Calculated properties

When an H atom (neighbours Zn at 1.59 Å (which has 3 O), Zn at 1.72 Å (3 O); nearest O at 2.45 and 2.66 Å) at interstitial H (charge 0; as H on metal; nearest metals Zn at 1.6 Å, Zn at 1.7 Å, Zn at 2.6 Å, Zn at 2.7 Å and Ga at 3.3 Å) in a-Ga-Zn-O (cation ratio Ga:Zn = 1:5) is calculated with LAK on r²SCAN geometries (remark: a learned potential made the glass; the structure isn't a minimum in HSE06; this form is never the stable one in HSE06), the s-channel spin population in the atom's projector augmented-wave sphere is 0.080 electrons.

When bis(ethylcyclopentadienyl)ruthenium adsorbed on non-crystalline Si₃N₄ with 4.3 surface NH₂ and 4.3 surface NH per square nanometer (1.16 nm² periodic slab model) is calculated with r²SCAN+rVV10 (remark: not checked against measurements; crowded by its periodic images; one patch of a glass that a learned potential made; the slab has a lower form), the E_ads of the molecule (negative = bound) is -0.91 eV.

We ran r²SCAN+rVV10 on near-interface Si dangling bond (back bonds: 2 N, 1 O) in Si₄O₅N₂ on Si(001) (1.9 Å into the amorphous Si4O5N2 from interface 1, total charge 0, reaction: Si• + H2O → Si-OH + H) (remark: one path at one site in one model; an end point may not be fully relaxed; not checked against measurements) and found that its E_FS relative to neutral DB + H₂O(g) is -0.67 eV.

We ran r²SCAN on r²SCAN+rVV10 geometries on intact adsorbed SiMe3Cl on bare Cu(111) (coverage 1.14 per nm²) and found that its WF after adsorption is 3.74 eV.

When interstitial Ag in α-quartz SiO2 (space group P3221) (charge +2, spin 1/2, about C2 symmetry, nucleus: O with 2 Si at 1.69 Å and 1 Ag at 2.06 Å, 2.06 Å from the atom with the most spin, mean of 2 alike) is calculated with PBEsol on HSE06 geometries, the ¹⁷O hyperfine coupling (A_xx + A_yy + A_zz)/3 is -27.6 MHz, the ¹⁷O axial hyperfine parameter b with A∥ = a + 2b is -20.2 MHz, the eQV_zz/h at the ¹⁷O nucleus is 5.98 MHz and the N↑ − N↓ in the atom's Voronoi cell is 0.119 electrons.

When In adatom on free-standing monolayer 2H-MoSe₂ is calculated with dielectric-dependent range-separated hybrid r²SCAN (remark: the defect holds the carrier little better than the perfect sheet does; such values missed their lab check), the charge-state transition level (-/0) referenced to the VBM is 2.48 eV, the charge-state transition level (-/0) under the CBM is -0.04 eV and the vacuum-aligned ε(0/-1) is -3.51 eV.

When the reaction MoO2Cl2 → MoO2Cl* + Cl* at a full inhibitor layer of CF3COOH (bound by CF3COOH → C2OF3* + O* + ½ H2; 3.9 per nm²), less one molecule per cell, on Mo (110), bare (in-plane cell area 1.54 nm², pressure of the gas 10 Pa) is calculated with transition-state theory on rev-vdW-DF2//r²SCAN+rVV10 (remark: not checked against measurements; no saddle was found; the products lie above the transition state; with estimated vibrations), the log10 of the forward turnover frequency in s⁻¹ at 400 °C, neglecting the reverse reaction is 4.2.

When Si_Ga-N_O in ZnGaInO₄ (space group P2/m) (Ga and Zn ordered in rows, charge +1, spin 1/2, on the O site with 2 Ga and 2 Zn at a mean 2.03 Å, about C1 symmetry, nucleus: O with 1 Ga at 1.85 Å and 2 Zn at 1.95 to 1.96 Å, 2.67 Å from the atom with the most spin) is calculated with HSE06, the p-orbital spin population in the atom's PAW sphere is 0.054 electrons.

When As in place of one Sc atom 2.6 Å below the Al/Sc-terminated Al3Sc(111) surface (As relaxes off the site) is calculated with BEEF-vdW on rescaled rev-vdW-DF2 geometries (remark: the same calculation in rev-vdW-DF2 missed its lab check on pure metals), the substitutional incorporation energy (As source: gaseous AsH₃ minus 3/2 H₂, Sc sink: crystalline Sc) is 1.63 eV and the E_seg (vs. equivalent site 4.9 Å deep, negative when this site is preferred) is -0.72 eV.

We ran rev-vdW-DF2 on Al(Me-amd)(CH3)2 adsorbed on Ru(10-15) (Me-amd: N,N'-dimethylacetamidinate) (remark: some starts fell apart, so it may be short-lived) and found that its change in zero-point energy upon adsorption is 0 eV, its net atoms-in-molecules (AIM) charge of the adsorbate is 0.26 e, its ΔΦ upon adsorption (1 adsorbate per 1.35 nm²) is -1.28 eV and its top harmonic vibrational frequency of the adsorbed species is 3059 1/cm.

When migration of the H interstitial in ZrSi₂ (space group Cmcm) (along [010], the slowest diffusion direction, tunneling neglected) is calculated with r²SCAN + harmonic transition-state theory (remark: not checked against measurements; most of the impurity would be trapped at vacancies, so a measured diffusivity would be lower), the log10 of the diffusion coefficient in m²/s at 100 °C is -14.5, the log10 of the diffusion coefficient in m²/s at 400 °C is -10.6, the log10 of the diffusion coefficient in m²/s at 800 °C is -8.8, the diffusion activation energy Q (from the slope of the Arrhenius plot at 400 °C) is 0.65 eV and the log₁₀[D₀/(m² s⁻¹)] at 400 °C is -5.7.

When the dissociation of gaseous FeI₂(CO)₄ into FeI₂(CO)₃ and CO is calculated with B2GP-PLYP-D3(BJ)//ωB97X-D3(BJ) (remark: not checked against measurements; a ground state's spin is unsure), the 0 K bond dissociation energy is 1.56 eV.

When an O atom (bonded to 1 In, 1 Ga and 1 Zn; 3.23 Å from the defect) at an O vacancy holding one H (charge +1; as H on metal; the missing O was bonded to 2 Ga and 1 Zn; nearest metals Zn at 1.9 Å, Ga at 1.9 Å, Ga at 1.9 Å, Ga at 3.2 Å and Ga at 3.4 Å) in amorphous In-Ga-Zn-O (In:Ga:Zn = 1:1:4) is calculated with LAK on r²SCAN geometries (remark: such values missed their lab check; a learned potential made the glass), the nuclear quadrupole coupling constant C_Q of ¹⁷O is 5.06 MHz.

We ran PBEsol on r²SCAN+rVV10 geometries on an unsupported (100) nanosheet comprising 6 cationic layers of m-Hf₀.₅Zr₀.₅O₂ (P21/c) (Hf and Zr on alternating planes, each surface covered with 3 H₂O per 27 Å² cell) (remark: not checked against measurements; some molecules are loosely bound and turn easily; sensitive to the arrangement of H) and found that its absolute value of the vacuum-level discontinuity across the film is 0.02 eV.

We ran ωB97M(2)//PBE0-D3(BJ) on the gas-phase reaction cyclo[CH(CH2CH3)CH2CH2CH2CH2] → cyclo[CH2CH2CH2CH2CH] + C2H5 and found that its reaction enthalpy at 298 K is 360.7 kJ/mol.

When a Ga atom (neighbours O at 1.80, 1.83, 1.89 and 1.93 Å; nearest metal Ga at 3.06 Å; 4.47 Å from the defect) at interstitial H (charge 0; as H on metal; nearest metals Ga at 2.2 Å, In at 2.8 Å, Ga at 2.8 Å, Ga at 3.0 Å and Ga at 3.1 Å) in a-In-Ga-O (cation ratio In:Ga = 1:5) is calculated with LAK on r²SCAN geometries (remark: a learned potential made the glass; the structure isn't a minimum in HSE06; this form is never the stable one in HSE06), the s-channel spin population in the atom's projector augmented-wave sphere is 0.001 electrons, the p-orbital spin population in the atom's PAW sphere is 0.003 electrons and the d-orbital spin population in the atom's PAW sphere is 0.001 electrons.

When the complex between the products NbClF₄ and HF of the gas-phase NbF₅ + HCl protolysis (singlet spin state) is calculated with PW6B95-D3(BJ)//ωB97X-D3(BJ) (remark: not checked against measurements), the enthalpy relative to the separated reactants at 298 K is -0.1 kJ/mol.

We ran B2GP-PLYP-D3(BJ)//ωB97X-D3(BJ) on the gas-phase dissociative electron attachment e⁻ + MoCl3(NMe2) → MoCl2(NMe2)⁻ + Cl (remark: not checked against measurements) and found that its thermodynamic threshold energy at 0 K is 2.31 eV.

We ran B2GP-PLYP-D3(BJ)//ωB97X-D3(BJ) on e + HfCl₃(NH₂) → NH₂ + HfCl₃+ + 2e (dissociative ionization, gas phase) (remark: not checked against measurements) and found that its thermodynamic threshold energy at 0 K is 12.42 eV.

We ran r²SCAN with HSE06 band edges on the Ti_Cd defect in zinc-blende CdS (space group F4̄3m) (atoms exchanged with reservoirs of the pure elements) (remark: not checked against measurements) and found that its defect formation energy at mid-gap is -1.56 eV and its lowest-formation-energy charge state at midgap is 2 e.

We ran harmonic transition-state theory on rev-vdW-DF2 on the reaction Hdmap* → dmap* + H* on Si-terminated NiSi2(111) (Hdmap: 1-dimethylamino-2-propanol, dmap: 1-dimethylamino-2-propoxide) (remark: this method missed its lab check on barriers) and found that its log₁₀ of the forward rate constant k_f (s⁻¹) at 200 °C is 8.4, its log₁₀ of the forward rate constant k_f (s⁻¹) at 300 °C is 9.0, its log₁₀ of the forward rate constant k_f (s⁻¹) at 400 °C is 9.4, its 300 °C reverse rate constant per site at unit coverages, log10(k/s⁻¹) is -0.5 and its log10 γ at 300 °C, γ = reaction probability per gas-surface collision is -0.5.

We ran LAK on r²SCAN geometries on InGaZnO₄ (space group R3m) with 6.25% Sb substitution on the Zn sublattice (7.7×10²⁰ cm⁻³) (crystal with separate Ga and Zn layers, neutral dopants in a periodic supercell, undoped r2SCAN lattice parameters, C_s site symmetry, without SOC) (remark: not checked against measurements) and found that its folding-corrected band slope dE/dk at the Fermi surface relative to the undoped band's is 0.87, its spectral weight of the unfolded band at the Fermi surface is 88 %, its Sb character of the band at the Fermi surface is 2.4 % and its wavefunction weight of the undoped band on the replaced atom at k_F is 0.5 %.

We ran transition-state theory on optB88-vdW//r²SCAN+rVV10 (no better than guessing on published processes) on the initial uptake of tricarbonyl(trimethylenemethane)ruthenium after the inhibitor butylphosphonic acid (100 Pa; a layer with a one-molecule gap in each cell wherever it stays) on bare TiN(100) against amorphous SiO₂ terminated by 4.1 OH per nm² (precursor partial pressure 10 Pa) (remark: r2SCAN+rVV10 missed its lab check on sticking probabilities; first steps on ideal surfaces, not a film's selectivity; one patch of a glass that a learned potential made; the reference surface relaxed to a lower form; the slab has a lower form; this approach missed its lab check on selectivity; uptake on SiO2 may be too high; uptake on TiN(100) may be too low) and found that its lg of the uptake rate on TiN(100) relative to that on SiO₂, at 150 °C is -31.9, its lg of the uptake rate on TiN(100) relative to that on SiO₂, at 250 °C is -25.9 and its lg of the uptake rate on TiN(100) relative to that on SiO₂, at 350 °C is -21.8.

We ran ωB97M-V/SMD//B3LYP-D4 with no outer waters on aqueous [Fe(C3H3O4)(H2O)5]²⁺ (octahedral, sextet, ligand bound by 1 carboxyl O, protonated at carboxyl O; ligand, in any protonation state: malonate) and found that its intrinsic atomic orbital partial charge on iron is 1.97 e, its intrinsic atomic orbital charge on the malonate ligand is -0.54 e, its average IAO charge per water ligand is 0.12 e, its most positive IAO partial charge among the hydrogen atoms is 0.452 e and its integrated spin density on Fe is 4.37.